## ordered In$_{0.8}$Al$_{0.2}$P (Imm2)
LDA results
E$_{form}$: -0.30 eV/atom

## AlCu (P6/mmm), +2.4% uniaxial strain along [1-100]
r2SCAN results
remark: doubtful
strain energy per atom: 3.296 meV atom⁻¹

## C1 Hf1 N3 Ta3 (P3m1)
r2SCAN-L results
remark: doubtful: it includes the strain energy of another functional's geometry
E$_{form}$: -1.20 eV/atom

## Ga1 O1 P1 Se3 (P1)
LDA results
E$_{form}$: -0.71 eV/atom